{"formula": "CoRh (10-10)", "sg": "P-3m1", "case": "slab thickness = 6.8 Å", "xc": "SOGGA", "net moment [μB/atom]": 0.90}
{"formula": "InPtRhSc (100)", "sg": "I-4m2", "case": "slab thickness = 12.8 Å", "xc": "HSE12s", "theoretical band gap [eV]": 0.00}
{"formula": "PtNbSe₂Te₂", "case": "two-dimensional crystal", "xc": "DFT-LDA", "remark": "doubtful", "work function [eV]": 4.66}
{"formula": "CdPt₂Ca₂ (010)", "sg": "Immm", "case": "slab thickness = 8.7 Å", "xc": "HSE", "remark": "doubtful: it includes the strain energy of another functional's geometry", "surface energy [J/m2]": 1.01}
{"formula": "W₃V", "sg": "Immm", "xc": "PET-OMAD-S (machine-learned potential)", "bulk modulus [GPa]": 266}
{"formula": "Au₂BrI", "sg": "P4₂cm", "case": "two-dimensional crystal, 2-layer", "xc": "DFT-LDA", "remark": "doubtful", "electron affinity [eV]": 3.34}
{"formula": "Tl2MnBr6", "sg": "Fm-3m", "xc": "GGA-PBEsol", "net moment [μB/atom]": 0.33}
{"formula": "two-layer pseudowollastonite (calcium metasilicate)", "case": "vanadium replacing silicon (site 1 of 2), 1 in every 6 substituted", "xc": "HSE", "lattice constant a [Å]": 11.93, "lattice constant b [Å]": 6.933, "lattice constant c [Å]": 10.55, "mean distance from the doped site to its 4 nearest neighbours [Å]": 1.771, "change in volume per atom [%]": 1.720}
{"formula": "Sn₂Ge₃SeTe₄ (100)", "sg": "Imm2", "case": "slab thickness = 4.2 Å", "xc": "SevenNet-0 (machine-learned potential)", "surface energy [J/m2]": 0.15}
{"formula": "W2N3", "sg": "P63/mmc", "case": "sheet, 1 layer", "xc": "HSE06+D3(BJ)", "density of states within about 0.2 eV of the Fermi level [states/eV per atom]": 0.283}
{"formula": "Sn₂AuPd₈", "sg": "Immm", "case": "neutral vacancy on the palladium sublattice (V_Pd) (next to 2 Au, 8 Pd and 2 Sn), supercell size: 33 atoms", "xc": "r²SCAN", "density of states within about 0.4 eV of the Fermi level [states/eV per atom]": 0.400}
{"formula": "AgCd2GaS4", "sg": "I-42m", "case": "(100) surface, 5.7 Å film", "xc": "GGA-PBEsol", "ionization energy [eV]": 6.10}
{"formula": "GaAlAg₂S₄", "sg": "I-4", "xc": "GGA-PBEsol", "static permittivity": 9.1}
{"formula": "Ag₅MgSr (100)", "sg": "I-4m2", "case": "slab thickness = 10.8 Å", "xc": "HISS", "work function [eV]": 3.77}
{"formula": "simple cubic polonium (311)", "case": "slab thickness = 6.0 Å", "xc": "GGA-PBEsol", "work function [eV]": 4.55}
{"formula": "Ag₂TeS₃", "sg": "Cc", "xc": "MS1", "theoretical band gap [eV]": 1.73}